formula; case; theory; remark; result
bare β-Si3N4(0001); reaction ZrCl4 → ZrCl3* + Cl* (dissociative adsorption), computational cell spanning 1.50 nm^2; r²SCAN+rVV10; -; "highest occupied level of the slab relative to the vacuum level before the reaction -6.21 eV; slab ε_LUMO referenced to the vacuum level (before reaction) -3.34 eV"
bare Rh(111); "surface Rh atom (bonded to 9 Rh, and to C of the adsorbate; level with the adsorbate-free surface's top heavy atom; one of 3 alike) beside the adsorbed product of the step Pt(MeCp)Me3 → Pt(MeCp)Me2* + Me*, coverage 1.01 per nm²"; r²SCAN on r²SCAN+rVV10 geometries; the product may have lower forms; "ground-state q_Bader(Rh) 0.05 e; final-state Bader charge of Rh, including the core-hole charge -0.07 e"